First-principles data

ScGeBiTe<sub>4</sub> [R3m], 2D sheet, 1 layer thick
functional: vdW-DF2
m<sub>h</sub>* (harmonic average over directions): 0.460 mₑ

NbSe<sub>2</sub>IBr [P-1], 2D sheet, 4 monolayers
functional: HSE12s
remark: doubtful
m<sub>h</sub>* (harmonic average over directions): 1.984 mₑ

Mg<sub>4</sub>VO<sub>5</sub> [I4/m]
functional: GGA-PBEsol
remark: not the ground state; doubtful
m<sub>h</sub>* (harmonic average over directions): 2.513 mₑ

CdZn<sub>4</sub>S<sub>3</sub>Se<sub>2</sub> [I-4m2]
functional: GGA-PBEsol
m<sub>h</sub>* (harmonic average over directions): 0.309 mₑ
Hill-averaged shear modulus G<sub>H</sub>: 27.59 GPa
Young's modulus (Voigt–Reuss–Hill average): 73.15 GPa
C11: 114.8 GPa
C12: 34.96 GPa

SrS<sub>2</sub>O [Aea2]
functional: HSE06
m<sub>h</sub>* (harmonic average over directions): 1.002 mₑ

Rb<sub>2</sub>TeBr<sub>4</sub>I<sub>2</sub> [I4/m]
functional: GGA-PBEsol
m<sub>h</sub>* (harmonic average over directions): 1.075 mₑ
Hill-averaged shear modulus G<sub>H</sub>: 4.58 GPa
Young's modulus (Voigt–Reuss–Hill average): 12.05 GPa
C11: 17.57 GPa
C12: 4.76 GPa
C13: 9.01 GPa

SnGe<sub>4</sub>S<sub>4</sub>Te [R3m]
functional: GGA-PBEsol
remark: doubtful: the gap is so narrow that the bands may be inverted
m<sub>h</sub>* (harmonic average over directions): 0.257 mₑ

CdAlSbS [R3m]
functional: r²SCAN
m<sub>h</sub>* (harmonic average over directions): 0.229 mₑ

InTe [R-3m], sheet, 3 layers
functional: optB86b-vdW
m<sub>h</sub>* (harmonic average over directions): 1.447 mₑ

BeNa<sub>2</sub>SiSe<sub>4</sub> [I-4]
functional: GGA-PBEsol
m<sub>h</sub>* (harmonic average over directions): 0.482 mₑ
highest Γ-point phonon frequency of the simulation cell: 502.6 cm⁻¹

AgNi<sub>2</sub>GaF<sub>8</sub> [Cmmm]
functional: r2SCAN+rVV10
remark: doubtful
m<sub>h</sub>* (harmonic average over directions): 3.043 mₑ

Ba2CaF6 [Immm]
functional: r²SCAN
remark: doubtful
m<sub>h</sub>* (harmonic average over directions): 4.540 mₑ

Ba<sub>2</sub>Cu<sub>2</sub>O<sub>3</sub> [C2/m]
functional: SG4
remark: doubtful
m<sub>h</sub>* (harmonic average over directions): 3.691 mₑ

PdP2S6 [C2]
functional: r²SCAN
m<sub>h</sub>* (harmonic average over directions): 0.933 mₑ

CsHg<sub>2</sub>GaSe<sub>4</sub> [I222]
functional: LDA
m<sub>h</sub>* (harmonic average over directions): 1.468 mₑ

ordered Ba<sub>0.75</sub>Sr<sub>0.25</sub>O [Amm2]
functional: optPBE-vdW
m<sub>h</sub>* (harmonic average over directions): 2.263 mₑ
highest Γ-point phonon frequency of the simulation cell: 391.6 cm⁻¹